Computed values

Calculations on a surface Ir atom (bonded to 9 Ir, and to S of the adsorbate; 0.3 Å above the adsorbate-free surface's top heavy atom) beside reacted SF6 (split into F3S (on Ir) and 3 × F (on Ir)) on bare Ir(111) slab (surface coverage 0.98 nm⁻²) with r²SCAN+rVV10 (remark: other products may be lower) yield a shortest bond length Ir-Ir of 2.75 Å, a longest bond length Ir-Ir of 2.86 Å and a bond length Ir-S (to the adsorbate) of 2.05 Å.